Calculated properties

With r²SCAN+rVV10, we obtain for initially clean rutile TiO2(110) with 3.5 adsorbed HBr molecules per nm² (1.15 nm² cell) (remark: sensitive to the slab's thickness) a pre-modification mean Bader charge of surface O that becomes bonded to 1 added H of -1.04 e, a ⟨q_Bader⟩ after modification, surface O coordinated by 1 added H of -1.22 e, an average backbond length to Ti before the modification for surface O bound to 1 of the added H (intact backbonds only) of 1.817 Å and an average backbond length to Ti after the modification for surface O bound to 1 of the added H (intact backbonds only) of 1.996 Å.
With r²SCAN+rVV10, we obtain for hydroxylated β-Ga2O3(010), with 5.8 terminal OH and 5.8 bridging OH per nm², after adsorbing 1.5 HF per nm² (1.37 nm² cell) a pre-modification mean Bader charge of surface Ga that becomes bonded to 1 added F of 2.00 e, a ⟨q_Bader⟩ after modification, surface Ga coordinated by 1 added F of 2.08 e, an average backbond length to O before the modification for surface Ga bound to 1 of the added F (intact backbonds only) of 1.937 Å and an average backbond length to O after the modification for surface Ga bound to 1 of the added F (intact backbonds only) of 1.976 Å.
With r²SCAN+rVV10, we obtain for β-Si3N4(0001) terminated by 6.0 NH2 and 6.0 NH per nm², after substitution of 2.0 NH2 per nm² by F (1.50 nm² cell) a pre-modification mean Bader charge of surface Si that becomes bonded to 1 added F of 3.22 e, a ⟨q_Bader⟩ after modification, surface Si coordinated by 1 added F of 3.26 e, an average backbond length to N before the modification for surface Si bound to 1 of the added F (intact backbonds only) of 1.723 Å and an average backbond length to N after the modification for surface Si bound to 1 of the added F (intact backbonds only) of 1.709 Å.
Calculations on AlN(0001) having three Al–NH2 and one Al–NH3 per four top-layer Al atoms, with 9.0 Al–NH2 per nm² then converted to Al–Br (1.00 nm² cell) with r²SCAN+rVV10 (remark: a rebuilt layer, which a real surface needn't reach; the polar slab has an unscreened field) yield an average Bader charge before modification on lifted surface Al bonded to 4 added Br of 2.50 e and an average Bader atomic charge after the modification, for lifted surface Al bonded to 4 of the added Br of 2.37 e.